We ran DFT-r2SCAN on a Ga atom (bonded to 4 O at 1.83 to 1.85 Å) in amorphous InGaZnO$_{4}$ generated with a cooling rate of 270 K/ps (pristine, quenched model 1) (remark: such values missed their lab check; a learned potential made the glass) and found that its C_Q(⁷¹Ga) is -15.0 MHz and its η (EFG) is 0.58.